Simulation summary

According to MACE-MPA-0 (machine-learned potential), Ru7Rh2Ni [#156] has a heat of formation of 0.03 eV atom⁻¹.
At the r²SCAN level, RhSnS [#14] shows a heat of formation of -0.61 eV atom⁻¹.
At the GGA-PBEsol level, Ti2IrRhCo2Al2 [#115] shows a heat of formation of -0.81 eV atom⁻¹.
According to GGA-PBEsol, Pb4Cd2Se3Te3 [#8] has a heat of formation of -0.40 eV atom⁻¹.
At the SCAN+rVV10 level, Nb10Ge7 [#162] shows a heat of formation of -0.58 eV atom⁻¹.
According to r²SCAN, Na2AlBSe4 [I-4] has a heat of formation of -0.91 eV atom⁻¹.
According to r²SCAN, CaPdAu [#74] (remark: doubtful: it includes the strain energy of another functional's geometry) has a heat of formation of -0.75 eV atom⁻¹.
According to SCAN+rVV10, HfMoNb [#129] has a heat of formation of -0.07 eV atom⁻¹.
According to GGA-PBEsol, CdZn2O3 [I-4m2] has a heat of formation of -1.31 eV atom⁻¹.
According to r²SCAN, Sr2CuGa [#160] has a heat of formation of -0.28 eV atom⁻¹.
According to MACE-MPA-0 (machine-learned potential), TiW2NbCo8 [P3m1] has a heat of formation of -0.11 eV atom⁻¹.
In experiments on CdGeAs2 (I-42d), the formation enthalpy is -64.8 kJ/mol. At the PET-OMat-S (machine-learned potential) level, chalcopyrite cadmium germanium diarsenide shows a heat of formation of -0.08 eV atom⁻¹.
According to LDA, Ni3HgAl2 [#123] (remark: doubtful: it includes the strain energy of another functional's geometry) has a heat of formation of -0.45 eV atom⁻¹.
According to PET-OMat-S (machine-learned potential), Co3PdTe8 [C2/m] has a heat of formation of -0.24 eV atom⁻¹.
At the PET-MAD-S 1.6 (machine-learned potential) level, Au3Ag4Cu2Sb3 [#156] shows a heat of formation of 0.21 eV atom⁻¹.
According to LDA, W3MoO12 [#8] (remark: doubtful: it includes the strain energy of another functional's geometry) has a heat of formation of -2.46 eV atom⁻¹.
According to r²SCAN, AuIn3As2Se2 [#115] has a heat of formation of -0.38 eV atom⁻¹.
At the GGA-PBEsol level, Rb2K2Zn2SnSi [Amm2] shows a heat of formation of -0.08 eV atom⁻¹.
According to WC, Zr4SiN5 [#166] (remark: doubtful: it includes the strain energy of another functional's geometry) has a heat of formation of -1.69 eV atom⁻¹.
At the BEEF-vdW level, MgZn4O5 [#71] (remark: doubtful: it includes the strain energy of another functional's geometry) shows a heat of formation of -1.61 eV atom⁻¹.
At the GGA-PBEsol level, Rb2AgAsF6 [#225] shows a heat of formation of -2.14 eV atom⁻¹.
At the HSE level, Ba2AgMg4Al3 [P-4m2] shows a heat of formation of -0.11 eV atom⁻¹.
According to r²SCAN, ScTiTaO6 [#163] has a heat of formation of -3.41 eV atom⁻¹.
According to LDA, Ta3WAs4 [#8] (remark: doubtful: it includes the strain energy of another functional's geometry) has a heat of formation of -0.37 eV atom⁻¹.
At the GGA-PBEsol level, Hf2TiSiC4 [P3m1] (P3m1 order with 10% unlike pairs) shows a heat of formation of -0.17 eV atom⁻¹.
At the HSE level, Au5Pd2Zn [I4/mmm] (remark: doubtful: it includes the strain energy of another functional's geometry) shows a heat of formation of -0.17 eV atom⁻¹.
According to rev-vdW-DF2, Mg3Sn4GeO8 [#6] has a heat of formation of -1.79 eV atom⁻¹.
At the GGA-PBEsol level, LiZnInSe3 [#8] shows a heat of formation of -0.77 eV atom⁻¹.
According to PET-OMAD-S (machine-learned potential), SrZn4Sn [#216] has a heat of formation of -0.10 eV atom⁻¹.
At the GGA-PBEsol level, FeCoPtNi [Pmmm] shows a heat of formation of -0.13 eV atom⁻¹.
At the HSE level, YNi2TaO6 [#146] shows a heat of formation of -2.57 eV atom⁻¹.
At the optB88-vdW level, CsNa2PO4 [#121] shows a heat of formation of -2.34 eV atom⁻¹.